Calculated properties

r2SCAN+rVV10 predicts that a polar o-phase (Pca21) HfO$_{2}$ (110) film with 16 layers of metal ions and vacuum on both sides (polar axis c, bare) (remark: not checked against measurements) has a mean cation Bader charge in cation layer 7 (counted from the surface, mean of both faces) of 2.66 e and a mean cation Bader charge in cation layer 8 (counted from the surface, mean of both faces) of 2.66 e.

r2SCAN+rVV10 predicts that a polar o-phase (Pca21) Hf$_{0.5}$Zr$_{0.5}$O$_{2}$ (111) film with 8 layers of metal ions and vacuum on both sides (polar axis c, Hf and Zr in alternate planes, with 1 × (F⁻ added on the positive face and O replaced by F on the negative face) per 45 Å² cell) (remark: not checked against measurements) has a mean cation Bader charge in cation layer 7 (counted from the polarization's positive face) of 2.68 e and a mean cation Bader charge in cation layer 8 (counted from the polarization's positive face) of 2.66 e.

r2SCAN+rVV10 gives a polar o-phase (Pca21) ZrO$_{2}$ (101) film with 8 layers of metal ions and vacuum on both sides (polar axis c, with 1 HCl taken up on each face per 37 Å² cell, faces named by its polarization as cut) (remark: not checked against measurements; the film left that phase as it relaxed, and what it became depends on the search) a mean cation Bader charge in cation layer 7 (counted from the polarization's positive face) of 2.66 e and a mean cation Bader charge in cation layer 8 (counted from the polarization's positive face) of 2.64 e.